{"formula": "ordered Mg0.25Cd0.5Hg0.25S", "sg": "I-42m, #121", "case": "-1% biaxial strain in the (001) plane", "xc": "r2SCAN+D4", "theoretical band gap [eV]": 1.6}
{"formula": "Zr-Ti-Cu compound Zr2TiCu", "sg": "P4/mmm, #123", "case": "+2% biaxial strain in the (100) plane", "xc": "TASK", "theoretical band gap [eV]": 0.0}